| crystal | case | functional | remark | result |
|---|---|---|---|---|
| CHC overlayer on Co(0001) | periodic surface cell of 0.85 square nanometres | rev-vdW-DF2 | not checked against measurements | mean formation energy per adsorbate at 1.2 per nm², against CH4(g) and H2(g) 2.36 eV; mean formation energy per adsorbate at 2.4 per nm², against CH4(g) and H2(g) 2.38 eV; mean formation energy per adsorbate at 3.5 per nm², against CH4(g) and H2(g) 2.41 eV; mean formation energy per adsorbate at 4.7 per nm², against CH4(g) and H2(g) 2.47 eV; mean formation energy per adsorbate at 5.9 per nm², against CH4(g) and H2(g) 2.72 eV; mean formation energy per adsorbate at 7.1 per nm², against CH4(g) and H2(g) 2.85 eV |
| an adlayer of NH on Ru(10-15) | 1.35 nm² cell | rev-vdW-DF2 | at best metastable in rev-vdW-DF2 | mean formation energy per adsorbate at 15.5 per nm², against NH3(g) and H2(g) 0.17 eV |
| HCOO overlayer on Ni(111) | periodic surface cell of 0.85 square nanometres | rev-vdW-DF2 | not checked against measurements; the surface itself rearranges; at best metastable in rev-vdW-DF2; a forced packing, past saturation | adlayer energy of formation normalized per adsorbate, 11.8 adsorbates per nm², reference gases H2O, CH4 and H2 2.29 eV |
| adlayer of EtCp on Si-terminated CoSi2(111) | periodic surface cell of 1.12 square nanometres | r2SCAN+rVV10//rev-vdW-DF2 | not checked against measurements; the surface itself rearranges; the thin slab's top layer has slid | mean formation energy per adsorbate at 4.5 per nm², against CH4(g) and H2(g) 7.56 eV |
| overlayer of OH on the Si-terminated hexagonal MoSi2(10-11) surface | periodic surface cell of 1.07 square nanometres | r2SCAN+rVV10//rev-vdW-DF2 | not checked against measurements; the surface itself rearranges | mean formation energy per adsorbate at 3.7 per nm², against H2O(g) and H2(g) -1.26 eV; mean formation energy per adsorbate at 7.5 per nm², against H2O(g) and H2(g) -1.18 eV; mean formation energy per adsorbate at 11.2 per nm², against H2O(g) and H2(g) -1.17 eV; mean formation energy per adsorbate at 13.1 per nm², against H2O(g) and H2(g) -1.16 eV; mean formation energy per adsorbate at 15.0 per nm², against H2O(g) and H2(g) -1.12 eV |
| adlayer of EtCp on Si-terminated IrSi(011) (axes b < a < c) | periodic surface cell of 1.57 square nanometres | rev-vdW-DF2 | not checked against measurements | mean formation energy per adsorbate at 5.1 per nm², against CH4(g) and H2(g) 6.51 eV |
| layer of H adatoms on the (111) surface of Rh | periodic surface cell of 1.01 square nanometres | rev-vdW-DF2 | - | average formation energy per adsorbate with respect to H2 gas, 1.0 adsorbates/nm² -0.52 eV; average formation energy per adsorbate with respect to H2 gas, 4.0 adsorbates/nm² -0.52 eV; average formation energy per adsorbate with respect to H2 gas, 6.0 adsorbates/nm² -0.52 eV; average formation energy per adsorbate with respect to H2 gas, 7.9 adsorbates/nm² -0.51 eV; average formation energy per adsorbate with respect to H2 gas, 9.9 adsorbates/nm² -0.50 eV; average formation energy per adsorbate with respect to H2 gas, 11.9 adsorbates/nm² -0.50 eV |
| surface-bound CH3C on the mixed Hf/N-terminated (100) plane of HfN | periodic surface cell of 1.03 square nanometres | r2SCAN+rVV10//rev-vdW-DF2 | not checked against measurements; the program warned about an electronic state | mean formation energy per adsorbate at 1.0 per nm², against CH4(g) and H2(g) 2.80 eV; mean formation energy per adsorbate at 1.9 per nm², against CH4(g) and H2(g) 2.78 eV; mean formation energy per adsorbate at 2.9 per nm², against CH4(g) and H2(g) 2.77 eV; mean formation energy per adsorbate at 3.9 per nm², against CH4(g) and H2(g) 2.73 eV; mean formation energy per adsorbate at 4.9 per nm², against CH4(g) and H2(g) 2.79 eV; mean formation energy per adsorbate at 5.8 per nm², against CH4(g) and H2(g) 2.82 eV |
| adlayer of Cp on Ni-terminated δ-Ni2Si(100) (axes b < a < c) | periodic surface cell of 1.05 square nanometres | r2SCAN+rVV10//rev-vdW-DF2 | not checked against measurements; at best metastable in rev-vdW-DF2; a forced packing, past saturation | mean formation energy per adsorbate at 4.8 per nm², against CH4(g) and H2(g) 6.47 eV |
| an adlayer of atomic H on Si-terminated tetragonal WSi2(112) | 1.24 nm² cell | optB88-vdW//rev-vdW-DF2 | not checked against measurements | average formation energy per adsorbate with respect to H2 gas, 0.8 adsorbates/nm² -0.58 eV; average formation energy per adsorbate with respect to H2 gas, 2.4 adsorbates/nm² -0.55 eV; average formation energy per adsorbate with respect to H2 gas, 4.8 adsorbates/nm² -0.47 eV; average formation energy per adsorbate with respect to H2 gas, 7.2 adsorbates/nm² -0.42 eV; average formation energy per adsorbate with respect to H2 gas, 9.6 adsorbates/nm² -0.40 eV; average formation energy per adsorbate with respect to H2 gas, 12.1 adsorbates/nm² -0.27 eV |
| atomic F adlayer on Si-terminated TiSi(210) (b < c < a) | periodic surface cell of 0.97 square nanometres | rev-vdW-DF2 | not checked against measurements; lies above a mixture of thinner and denser layers in rev-vdW-DF2 | average formation energy per adsorbate with respect to F2 gas, 6.2 adsorbates/nm² -3.89 eV; average formation energy per adsorbate with respect to F2 gas, 8.2 adsorbates/nm² -3.81 eV; average formation energy per adsorbate with respect to F2 gas, 10.3 adsorbates/nm² -3.76 eV; average formation energy per adsorbate with respect to F2 gas, 12.3 adsorbates/nm² -3.74 eV |
| an adlayer of BH on Mo(321) | 1.11 nm² cell | optB88-vdW//rev-vdW-DF2 | - | mean formation energy per adsorbate at 0.9 per nm², against BH3(g) and H2(g) -1.91 eV; mean formation energy per adsorbate at 2.7 per nm², against BH3(g) and H2(g) -1.92 eV; mean formation energy per adsorbate at 5.4 per nm², against BH3(g) and H2(g) -1.88 eV; mean formation energy per adsorbate at 8.1 per nm², against BH3(g) and H2(g) -1.80 eV; mean formation energy per adsorbate at 10.8 per nm², against BH3(g) and H2(g) -1.78 eV; mean formation energy per adsorbate at 13.5 per nm², against BH3(g) and H2(g) -1.73 eV |